Calculations on interstitial O near the interface of SiO2 on the polar faces of 4H-SiC (model 3) (0.7 Å into the amorphous SiO2 from interface 1, the Si face, (0001), of 4H-SiC against SiO2, bonded to 1 C + 1 Si at charge +2, bonded to 2 Si at charge -2) with hybrid DFT (HSE06) (remark: one site in one model; shallow levels aren't counted) yield a stable charge with the Fermi level at the VBM of 4H-SiC of 2 e and a stable charge with the Fermi level at the CBM of 4H-SiC of 0.00 e.